formula  symmetry  method  remark  energy of mixing ΔE<sub>mix</sub> (reference states: LiSrAs and LiSrP, both in space group Pnma) [meV/atom]
Li2Sr2AsP  Pmc21  B3LYP  doubtful: it includes the strain energy of another functional's geometry  2.990
Li<sub>4</sub>Sr<sub>4</sub>AsP<sub>3</sub>  No. 6  LDA  doubtful: it includes the strain energy of another functional's geometry  1.823